Calculated properties

WCl<sub>3</sub>⁺ + NH<sub>2</sub>⁻ channel in the electron-impact ion-pair dissociation of gas-phase WCl<sub>3</sub>(NH<sub>2</sub>) / CCSD(T)//ωB97X-D3(BJ) (remark: not checked against measurements; a ground state's spin is unsure) / thermochemical threshold energy at 0 K 11.08 eV
gas-phase reaction PH2(NHMe) → PH2 + NHMe / a collision-limit estimate on CCSD(T)//PBE0-D3(BJ) (remark: not checked against measurements) / log10 of an upper bound on the high-pressure rate constant in s⁻¹ (200 °C) -14.3 / log10 of an upper bound on the high-pressure rate constant in s⁻¹ (300 °C) -8.6 / log10 of an upper bound on the high-pressure rate constant in s⁻¹ (400 °C) -4.6
isolated O⁰–Pb⁰ atom pair, lowest-energy electronic solution found, classical scattering integral over the repulsive part of the pair potential, energy as E<sub>CM</sub> / scalar-relativistic r2SCAN (remark: not checked against measurements) / momentum-transfer cross section (at 100 eV) 3.35 Å² / momentum-transfer cross section (at 300 eV) 2.02 Å² / momentum-transfer cross section (at 1000 eV) 1.03 Å² / momentum-transfer cross section (at 3000 eV) 0.496 Å²
the Σ3 (112)[1-10] symmetric tilt grain boundary in CsCl-type NiAl / RPBE (remark: not checked against measurements) / grain boundary energy 0.356 J/m²
amorphous In-Ga-Zn oxide (In:Ga:Zn = 5:1:3), Zn atom (bonded to 4 O; 2.52 Å from the defect) at interstitial H (charge -1; as a hydroxyl; nearest metals Zn at 2.5 Å, Zn at 2.6 Å, Zn at 2.6 Å, In at 2.9 Å and In at 2.9 Å) / r2SCAN meta-GGA (remark: not checked against measurements; a learned potential made the glass; metals trap two of the electrons, and in HSE06 such forms are almost never as stable as charge +1; includes a lasting rearrangement of the glass; without the cell's charged background, about 0.2 eV higher per unit of positive charge; with the core hole its sign may differ) / initial-state Zn 1s binding-energy shift (relative to its element's mean in the defect-free film) 0.00 eV / initial-state Zn 1s binding-energy shift (relative to the same atom without the defect) -0.23 eV
bare Ru(0001), reaction [C2H5S]* + HfCl4 → Cl* + [C2H5S]HfCl3 at a full inhibitor layer of diethyl sulfide (bound by Et2S → C2H5S* + C2H5*; 2.5 per nm²), 1.57 nm² cell / r2SCAN+rVV10 (remark: not checked against measurements; from a constrained structure, not a true saddle; the products lie above the transition state) / transition-state energy (relative to the separated reactants) 0.37 eV
pre-reaction complex of the gas-phase ligand exchange SiH<sub>3</sub>N(CH<sub>3</sub>)<sub>2</sub> + BCl<sub>3</sub> → SiH<sub>2</sub>ClN(CH<sub>3</sub>)<sub>2</sub> + BHCl<sub>2</sub>, in the singlet electronic state / PW6B95-D3(BJ)//ωB97X-D3(BJ) (remark: not checked against measurements) / enthalpy at 298 K relative to the separated reactants -97.1 kJ/mol
o-HfO<sub>2</sub> (Pca2<sub>1</sub>, #29), In replacing Hf, under the most favourable growth conditions for the dopant, Δμ_In = -2.98 eV and Δμ_Hf = -9.15 eV relative to the elemental phases / r2SCAN with HSE06 band edges (remark: not checked against measurements) / formation energy with Fermi level at valence band top (charge +1) 1.55 eV / formation energy with Fermi level at valence band top (charge -1) 2.82 eV / formation energy with Fermi level in mid gap -0.22 eV
SiClI adsorbed at the Ni-terminated (100) face of δ-Ni<sub>2</sub>Si, with axes b < a < c / rev-vdW-DF2 (remark: an adsorbate has partly split) / shortest bond from adsorbate Si to surface Ni 2.18 Å / shortest bond from adsorbate Si to surface Si 2.89 Å / shortest bond from adsorbate I to surface Ni 2.58 Å / Cl-Si bond length within the adsorbate 2.08 Å / Si-I bond length within the adsorbate 3.04 Å
amorphous indium gallium oxide (In:Ga = 2:1 in atomic ratio) with interstitial hydrogen, 180-atom model no. 7 / DD-PBE0 + transition-state theory with r2SCAN prefactors (remark: a learned potential made the glass; the activation energy is too high, to judge by measurements) / activation energy of the defect's diffusivity (charge +1, 100 to 400 °C) 1.43 eV / log10 of the diffusivity's Arrhenius prefactor in cm²/s (charge +1, 100 to 400 °C) -0.9
NF<sub>3</sub> on the Si(100)-(2×1):Cl surface, one Cl on every dimer atom, not dissociated, surface concentration 0.85E14 cm-2 / r2SCAN+rVV10 (remark: at best metastable, as a reacted form is lower in r2SCAN+rVV10) / net Bader charge on the adsorbate -0.01 e / vacuum level shift on adsorption 0.08 eV
V_O + F near the interface of a-HfO<sub>2</sub> on a-In<sub>3</sub>GaZn<sub>2</sub>O<sub>8</sub>, in the amorphous HfO<sub>2</sub>, 0.0 Å away from interface 2 / HSE06 hybrid DFT (remark: one site in one model; includes a wider rearrangement of the stack; a lower structure may be missing; not checked against measurements) / binding energy (positive if bound) relative to a free F atom (Fermi level at the VBM of amorphous In3GaZn2O8) 2.67 eV / binding energy (positive if bound) relative to a free F atom (Fermi level at mid-gap of amorphous In3GaZn2O8) 3.81 eV / binding energy (positive if bound) relative to a free F atom (Fermi level at the CBM of amorphous In3GaZn2O8) 4.94 eV